Compound & Functional & Remark & log10 of the upper limit to the high-pressure-limit rate constant (s⁻¹) at 200 °C & log10 of the upper limit to the high-pressure-limit rate constant (s⁻¹) at 300 °C & log10 of the upper limit to the high-pressure-limit rate constant (s⁻¹) at 400 °C \\
\hline
the gas-phase reaction CoCl2(NH3) → CoCl2 + NH3 & a collision-limit estimate on CCSD(T)//PBE0-D3(BJ) & not checked against measurements & 4.0 & 6.1 & 7.5 \\